Computed values

Compound	System	Method	Remark	Sn site-projected magnetic moment inside the PAW augmentation sphere, defect charge +3 [Bohr magnetons]	Sn site-projected magnetic moment inside the PAW augmentation sphere, defect charge -1 [Bohr magnetons]
rhombohedral bismuth selenide	Sn incorporated on the Se sublattice, on the 6c site with 3 Bi neighbours at a mean 2.85 Å	r2SCAN+rVV10	this charge state isn't settled	0.08	0.16